Computed values

Within PBEsol+DMFT, trigonal Ni₉GaGe₂ (No. 164) is found to have a largest lasting moment of a d shell in the paramagnet of 0.128 μB, a largest instantaneous moment of a d shell of 1.010 μB and a mass enhancement of the quasiparticles of 1.608. Ni4Au (R-3m) (at 2 GPa) was studied in PBEsol+DMFT, where its largest lasting moment of a d shell in the paramagnet equals 0.398 μB, its largest instantaneous moment of a d shell equals 1.042 μB and its mass enhancement of the quasiparticles equals 2.683.